* Ag (space group Fm-3m), free-standing 1.31 nm diameter [111] nanowire, 55 atoms per repeat, 300 K, current along the wire: RPBE on rescaled r2SCAN geometries (remark: not checked against measurements) Sharvin conductance at a Fermi-level offset of -0.2 eV 9.16 G₀, Sharvin conductance at a Fermi-level offset of +0.1 eV 10.8 G₀
* ZrN (space group Fm-3m), free-standing 1.07 nm diameter [110] nanowire, 24 atoms per repeat, as Zr12N12, 300 K, current along the wire: RPBE on rescaled r2SCAN geometries (remark: not checked against measurements) Sharvin conductance at a Fermi-level offset of -0.2 eV 5.01 G₀, Sharvin conductance at a Fermi-level offset of -0.1 eV 4.99 G₀, Sharvin conductance at a Fermi-level offset of +0.1 eV 5.27 G₀, Sharvin conductance at a Fermi-level offset of +0.2 eV 5.00 G₀
* AlOs (space group Pm-3m, cubic), unsupported nanowire of diameter 0.96 nm with its axis along [100], made, 16 atoms per repeat, as Al8Os8, 300 K, current along the wire: r2SCAN meta-GGA (remark: not checked against measurements; partly reconstructed from the ideal cut) Sharvin conductance 11.0 G₀, ballistic conductance normalised to cross-sectional area 1.18 ×10¹⁵ S/m², ballistic G/A as a fraction of the bulk value 0.942, relative conductivity σ/σ_bulk (constant-τ approximation, same τ for both) 0.541
* W2N (space group I41/amd, tetragonal), unsupported nanowire of diameter 0.93 nm with its axis along [100], made, 24 atoms per repeat, as W16N8, 300 K, current along the wire: PBEsol + non-self-consistent spin-orbit coupling on rescaled r2SCAN geometries (remark: not checked against measurements) Sharvin conductance at a Fermi-level offset of -0.2 eV 4.01 G₀, Sharvin conductance at a Fermi-level offset of -0.1 eV 3.85 G₀, Sharvin conductance at a Fermi-level offset of +0.1 eV 4.71 G₀, Sharvin conductance at a Fermi-level offset of +0.2 eV 3.32 G₀
* Al2Pt (space group Fm-3m, cubic), unsupported nanowire of diameter 0.82 nm with its axis along [100], made, 18 atoms per repeat, as Al12Pt6, 300 K, current along the wire: PBEsol + non-self-consistent spin-orbit coupling on rescaled r2SCAN geometries (remark: not checked against measurements) Sharvin conductance at a Fermi-level offset of -0.2 eV 2.95 G₀, Sharvin conductance at a Fermi-level offset of -0.1 eV 3.09 G₀, Sharvin conductance at a Fermi-level offset of +0.1 eV 3.62 G₀, Sharvin conductance at a Fermi-level offset of +0.2 eV 2.15 G₀
* Pt2Si (space group I4/mmm), free-standing 0.65 nm diameter [110] nanowire, 12 atoms per repeat, as Pt8Si4, 300 K, current along the wire: RPBE on rescaled r2SCAN geometries (remark: not checked against measurements; partly reconstructed from the ideal cut; gapped, so only thermal carriers conduct and the value is very unsure) Sharvin conductance 1.31 G₀, ballistic conductance normalised to cross-sectional area 0.298 ×10¹⁵ S/m², ballistic G/A as a fraction of the bulk value 0.560, relative conductivity σ/σ_bulk (constant-τ approximation, same τ for both) 0.284
* RuAl (space group Pm-3m), free-standing 0.44 nm diameter [111] nanowire, 6 atoms per repeat, as Al3Ru3, 300 K, current along the wire: r2SCAN meta-GGA (remark: not checked against measurements; magnetic here, unlike the bulk, perhaps spuriously; another spin state competes; another spin state is nearly tied, and may conduct very differently) Sharvin conductance 1.49 G₀, ballistic conductance normalised to cross-sectional area 0.747 ×10¹⁵ S/m², ballistic G/A as a fraction of the bulk value 0.538, relative conductivity σ/σ_bulk (constant-τ approximation, same τ for both) 0.421, relative contribution of the majority spin channel to the total ballistic conductance 7 %
* Re (space group P63/mmc), free-standing 0.97 nm diameter [2-1-10] nanowire, 14 atoms per repeat, 300 K, current along the wire: RPBE on rescaled r2SCAN geometries (remark: not checked against measurements) Sharvin conductance at a Fermi-level offset of -0.2 eV 12.7 G₀, Sharvin conductance at a Fermi-level offset of -0.1 eV 13.0 G₀, Sharvin conductance at a Fermi-level offset of +0.1 eV 13.0 G₀, Sharvin conductance at a Fermi-level offset of +0.2 eV 13.1 G₀
* HfAl3 (space group I4/mmm, tetragonal), unsupported nanowire of diameter 1.49 nm with its axis along [100], made, D022 structure, 40 atoms per repeat, as Al30Hf10, 300 K, current along the wire: PBEsol on rescaled r2SCAN geometries (remark: not checked against measurements; partly reconstructed from the ideal cut; functionals differ widely on its moments) Sharvin conductance 5.76 G₀, ballistic conductance normalised to cross-sectional area 0.258 ×10¹⁵ S/m², ballistic G/A as a fraction of the bulk value 0.495, relative conductivity σ/σ_bulk (constant-τ approximation, same τ for both) 0.152, max(Gup, G_down)/G_total in the ballistic limit 51 %
* ZrSi2 (space group Cmcm, orthorhombic), unsupported nanowire of diameter 0.93 nm with its axis along [001], made, 15 atoms per repeat, as Zr5Si10, 300 K, current along the wire: r2SCAN meta-GGA (remark: not checked against measurements; partly reconstructed from the ideal cut; magnetic here, unlike the bulk, perhaps spuriously; very sensitive to the Fermi level) Sharvin conductance 1.62 G₀, ballistic conductance normalised to cross-sectional area 0.183 ×10¹⁵ S/m², ballistic G/A as a fraction of the bulk value 0.490, relative conductivity σ/σ_bulk (constant-τ approximation, same τ for both) 0.358, relative contribution of the majority spin channel to the total ballistic conductance 44 %
* ScAl (space group Pm-3m), free-standing 1.08 nm diameter [100] nanowire, 16 atoms per repeat, as Al8Sc8, 300 K, current along the wire: PBEsol on rescaled r2SCAN geometries (remark: not checked against measurements; functionals differ widely on its moments; its moments gain little, and may vanish with more k-points) Sharvin conductance 7.69 G₀, ballistic conductance normalised to cross-sectional area 0.665 ×10¹⁵ S/m², ballistic G/A as a fraction of the bulk value 1.79, relative conductivity σ/σ_bulk (constant-τ approximation, same τ for both) 1.67
* VSi2 (space group P6222, hexagonal), unsupported nanowire of diameter 1.17 nm with its axis along [2-1-10], made, 39 atoms per repeat, as V13Si26, 300 K, current along the wire: PBEsol on rescaled r2SCAN geometries (remark: not checked against measurements; partly reconstructed from the ideal cut) Sharvin conductance 3.58 G₀, ballistic conductance normalised to cross-sectional area 0.259 ×10¹⁵ S/m², ballistic G/A as a fraction of the bulk value 0.601, relative conductivity σ/σ_bulk (constant-τ approximation, same τ for both) 0.474, relative contribution of the majority spin channel to the total ballistic conductance 41 %
* Mo3Si (space group Pm-3n, cubic), unsupported nanowire of diameter 0.59 nm with its axis along [111], made, 16 atoms per repeat, as Mo12Si4, 300 K, current along the wire: r2SCAN meta-GGA (remark: not checked against measurements; magnetic here, unlike the bulk, perhaps spuriously; functionals differ widely on its moments) Sharvin conductance at a Fermi-level offset of -0.2 eV 0.709 G₀, Sharvin conductance at a Fermi-level offset of -0.1 eV 0.206 G₀, Sharvin conductance at a Fermi-level offset of +0.1 eV 0.302 G₀, Sharvin conductance at a Fermi-level offset of +0.2 eV 1.35 G₀
* ZrAl3 (space group I4/mmm, tetragonal), unsupported nanowire of diameter 1.15 nm with its axis along [100], made, D023 structure, 24 atoms per repeat, as Al18Zr6, 300 K, current along the wire: r2SCAN meta-GGA (remark: not checked against measurements; magnetic here, unlike the bulk, perhaps spuriously; functionals differ widely on its moments; another spin state competes) Sharvin conductance at a Fermi-level offset of -0.2 eV 3.70 G₀, Sharvin conductance at a Fermi-level offset of -0.1 eV 2.96 G₀, Sharvin conductance at a Fermi-level offset of +0.1 eV 4.07 G₀, Sharvin conductance at a Fermi-level offset of +0.2 eV 4.76 G₀
* TiN (space group Fm-3m), free-standing 1.84 nm diameter [110] nanowire, 84 atoms per repeat, as Ti42N42, 300 K, current along the wire: r2SCAN meta-GGA (remark: not checked against measurements; magnetic here, unlike the bulk, perhaps spuriously; the k-mesh may miscount a channel) Sharvin conductance 12.6 G₀, ballistic conductance normalised to cross-sectional area 0.366 ×10¹⁵ S/m², ballistic G/A as a fraction of the bulk value 0.292, relative conductivity σ/σ_bulk (constant-τ approximation, same τ for both) 0.116, relative contribution of the majority spin channel to the total ballistic conductance 51 %
* Al3Cu2 (space group P-3m1, trigonal), unsupported nanowire of diameter 0.43 nm with its axis along [0001], made, 5 atoms per repeat, as Al3Cu2, 300 K, current along the wire: r2SCAN meta-GGA (remark: not checked against measurements) Sharvin conductance at a Fermi-level offset of -0.2 eV 1.00 G₀, Sharvin conductance at a Fermi-level offset of -0.1 eV 1.60 G₀, Sharvin conductance at a Fermi-level offset of +0.1 eV 1.99 G₀, Sharvin conductance at a Fermi-level offset of +0.2 eV 1.68 G₀